DFT results

Calculations on Ba2GeSe2Te2 (space group P21/m) with MACE-MPA-0 (machine-learned potential) yield a formation energy from the elements of -1.2 eV per atom. With PBE, we obtain for a Ba(Ca) center in CaMnF4 (space group I4/mcm) (1-in-4 replacement) a lattice parameter a of 5.652 angstrom, a c lattice constant of 10.91 angstrom, an average nearest-neighbor distance at the 8-coordinate dopant site of 2.658 angstrom and a per-atom volume change ΔV/V_0 of 8.109 %. With SCAN, we obtain for SnGe4STe4 (space group R3m) an average electron effective mass of 0.26 m_e. With PBEsol, we obtain for a Bi(W) center (site 1 of 2) in a sheet of W2MoS6 (16.7% Bi doping) a work function of 5.5 eV.